Computed values

When B2 MgSc (space group Pm-3m) is calculated with DFT (PBE), the density of states within about 0.2 eV of the Fermi level is 1.222 states/eV per atom, the mean Fermi velocity is 3.203 10⁵ m/s, the shear modulus (Hill average) is 29.83 GPa, the Young's modulus (Hill average) is 74.53 GPa, the elastic constant C11 is 63.66 GPa and the elastic constant C12 is 42.50 GPa.
When α-quartz SiO2 (space group P3221) (-1.5% uniaxial strain along [1-100]) is calculated with HSE06 hybrid DFT, the computed band gap is 7.63 eV. When unstrained SiO2 (quartz, P3121) is measured, the band gap is 9.0 eV (approximate).
We ran DFT (PBEsol) on the cadmium copper tin oxide CdCu3Sn2O8 (space group Imm2, #44) and found that its density is 6.526 g/cm³, its mean distance to the nearest neighbour is 2.018 Å, its lattice constant a is 5.785 Å, its lattice constant b is 6.190 Å, its lattice constant c is 9.500 Å and its mean distance from the Cu site to its first shell of neighbours is 2.112 Å.
When CsCl-type CsAu (space group Pm-3m) is calculated with DFT (PBE), the bulk modulus is 12 GPa.
We ran rSCAN on PdIn (space group Pm-3m) and found that its volume is 17.5 Å³/atom.
We ran DFT (PBEsol) on the strontium calcium hafnium oxide SrCaHf2O6 (space group Pmm2, #25) and found that its electron effective mass is 0.74 m_e.
We ran PET-OMat-S (machine-learned potential) on Cu2SSe (space group P3m1) (at 20 GPa) and found that its volume is 15.5 Å³/atom.
When KNbO3 (potassium niobium oxide) (space group Pm-3m, #221) ((110)-plane biaxial strain: -1.5%) is calculated with SevenNet-0+D3(BJ) (machine-learned potential) (remark: without LO-TO splitting), the highest zone-center phonon is 514 cm-1. Experiment gives unstrained KNbO3 (cubic, Pm-3m) a highest zone-centre phonon of 815 cm⁻¹ (1180 K, LO3 mode, IR reflectance).
We ran DFT (PBE) on the lithium magnesium antimonide Li2MgSb (space group P4/mmm, #123) and found that its volume is 19.7 Å³/atom.
We ran r²SCAN+D3(BJ)-ATM on Ga3AsSb2 (space group I-4m2) and found that its volume is 26.4 Å³/atom.
When ZrTe2 (space group P63/mmc) is calculated with PBE+D3(BJ), the energy relative to the octahedral (1T) structure is 122.6 meV/atom.
We ran DFT (PBE) on the titanium molybdenum carbide TiMoC2 (space group R-3m, #166) (in the VMoC2 lattice) and found that its density of states within about 0.2 eV of the Fermi level is 0.308 states/eV per atom and its mean Fermi velocity is 5.677 10⁵ m/s.
We ran r2SCAN meta-GGA on ordered Sn0.5Si0.5O2 (space group P321, #150) and found that its volume is 19.4 Å³/atom.
We ran r2SCAN meta-GGA on the zinc oxide Zn3O4 (space group Fd-3m, #227) (in the Ni3O4 lattice) and found that its density of states within about 0.4 eV of the Fermi level is 0.740 states/eV per atom.
When Ti3GeO8 (space group Cmmm) (on the lattice of Sn3GeO8) is calculated with DFT (PBEsol), the mean distance to the nearest neighbour is 2.005 Å and the mean distance from the Ti site to its 6 nearest neighbours is 2.034 Å.
We ran DFT (PBEsol) on ZrOS (zirconium oxide sulfide) (space group P213, #198) and found that its lattice constant a is 5.680 Å, its density is 5.049 g/cm³ and its mean distance to the nearest neighbour is 2.242 Å. Measurements on ZrOS (P213) find a = 5.7 Å (cubic) and a density of 4.87 g/cm³ (cubic).
When intermetallic Co5Ag2Cu (space group P3m1, #156) is calculated with DFT (PBEsol), the formation energy is 0.25 eV/atom.
We ran SevenNet-0+D3(BJ) (machine-learned potential) on Ag3Cl2F (space group I4/mmm, #139) and found that its volume is 19.2 Å³/atom.
We ran SevenNet-l3i5 (machine-learned potential) on ScPb2TaO6 (space group Pmm2) and found that its lowest optical phonon at the zone centre (negative if imaginary) is -65.68 cm⁻¹.
We ran r2SCAN meta-GGA on the magnesium manganese oxide MgMn4O8 (space group R-3m, #166) (FM) (remark: doubtful: it includes the strain energy of another functional's geometry) and found that its formation energy is -2.10 eV/atom.
We ran DFT (PBEsol) on ZrHf3Si4 (space group Pc) and found that its density of states within about 0.4 eV of the Fermi level is 0.276 states/eV per atom and its energy relative to the Cmc21 order with 40% unlike pairs is -0.022 meV/atom.
When AlBN2 (space group Cm, #8) ((100)-plane biaxial strain: +0.8%) is calculated with DFT (PBEsol), the lowest optical phonon at the zone centre (negative if imaginary) is 241.9 cm⁻¹ and the mean electronic relative permittivity is 5.018.
When AlBGaN3 (space group P3m1, #156) is calculated with PET-OMAD-S (machine-learned potential), the shear modulus (Hill average) is 97.75 GPa, the Young's modulus (Hill average) is 255.6 GPa, the elastic constant C11 is 329.5 GPa, the elastic constant C12 is 199.4 GPa, the elastic constant C13 is 101.6 GPa and the elastic constant C33 is 539.2 GPa.
We ran DFT-LDA on BaMoS3 (space group P63/mmc) and found that its magnetic moment is 0.24 μB/atom.
When AlB7N8 (space group Pmm2) (at 2 GPa) is calculated with PBE+D3(BJ), the hole mass (harmonic mean over directions) is 1.255 m_e.
We ran SevenNet-l3i5 (machine-learned potential) on Ga4NSb3 (space group P-43m, #215) and found that its volume is 23.5 Å³/atom.
When Be2HgSeTe2 (space group I-4m2, #119) is calculated with DFT (PBE), the formation energy is -0.31 eV/atom.
We ran DFT (PBE) on ordered Hf0.5Zr0.5O2 (space group I41md, #109) (remark: without LO-TO splitting) and found that its highest zone-center phonon is 757 cm-1.
When ZnTe (zinc telluride) (space group P63mc, #186) (-0.5% uniaxial deformation along [0001]) is calculated with DFT (PBEsol), the mean transverse strain is 0.117 %.
We ran DFT (PBEsol) on In2GeSiO7 (space group Cm) (remark: doubtful) and found that its hole mass (harmonic mean over directions) is 2.524 m_e.
We ran rev-vdW-DF2 on WSeTe (space group P-6m2) (+2% biaxial strain in the (0001) plane) and found that its strain normal to the (0001) plane is -0.992 %.
We ran DFT (PBEsol) on LaLuO3 (lanthanum lutetium oxide) (space group P3m1, #156) and found that its formation energy is -3.44 eV/atom.